DFT results

At the r²SCAN level, Al2CS [P-3m1] shows an ion-clamped dielectric constant (r²SCAN) of 5.35.